DFT results

PBEsol on r2SCAN+rVV10 geometries predicts that anatase-phase TiO<sub>2</sub> with 2 Al substituted for Ti and 1 O atom removed in a cell of 8 formula units (minimum-energy configuration among those examined, no residual stress, sp. gr. P-1, anatase parent-cell axes (a ≤ b)) (remark: not checked against measurements; the anatase cell is partly reconstructed; a lower form of the anatase cell exists) has an average BEC of Al along a of 3.39 e, an average Born dynamical charge of Al along b of 2.79 e, a mean aluminum Born dynamical charge along c of 3.63 e, an average BEC of Ti along a of 5.12 e, an average Born dynamical charge of Ti along b of 5.16 e and a mean titanium Born dynamical charge along c of 4.95 e.
PBEsol on r2SCAN+rVV10 geometries gives rutile TiO2 with 1 Al for Ti and 1 F for O in 8 formula units (lowest arrangement found, (110) film clamped to the lattice of RuO2, space group Cm, the ideal rutile cell's axes a ≤ b) (remark: not checked against measurements) an average BEC of Al along a of 3.67 e, an average Born dynamical charge of Al along b of 3.67 e, a mean aluminum Born dynamical charge along c of 3.78 e, an average BEC of Ti along a of 5.96 e, an average Born dynamical charge of Ti along b of 5.96 e and a mean titanium Born dynamical charge along c of 6.53 e.
PBEsol on r2SCAN+rVV10 geometries predicts that aluminum- and vanadium-doped TiO<sub>2</sub> anatase (1 Al and 1 V in place of titanium in 16 formula units) (most favorable arrangement found, P1 symmetry, no external stress, a ≤ b in the ideal anatase frame) (remark: not checked against measurements) has an average BEC of Al along a of 3.64 e, an average Born dynamical charge of Al along b of 3.53 e, a mean aluminum Born dynamical charge along c of 3.69 e, an average BEC of O along a of -3.15 e, an average Born dynamical charge of O along b of -3.11 e and a mean oxygen Born dynamical charge along c of -2.79 e.